DFT results

Compound, Symmetry, Case, Functional, Result
HfSe3 (hafnium triselenide), P21/m, "Y dopant on a Hf site, 1 out of 8", r2SCAN+D3(BJ), lattice parameter a 5.412 Å; cell parameter along the b axis 3.738 Å; c lattice constant 9.548 Å; mean distance between the dopant and its 8 nearest neighbours 2.897 Å; relative change in mean atomic volume 1.626 %
trigonal silver fulminate (AgNCO), -, "Zn dopant on an Ag site, 1 out of 6", HSE, substitution energy E_sub 0.8 eV
InBiSe2, R3m, "neutral vacant Se site (site 1 of 2), 28-site supercell", GGA-PBEsol, calculated largest energy gap near the Fermi level 0.294 eV; calculated highest occupied to lowest unoccupied eigenvalue gap 0.294 eV
TiCo3(0001) surface, P63/mmc, d_slab = 14.4 Å, MEAM (force field), surface energy σ 2.4 J m-2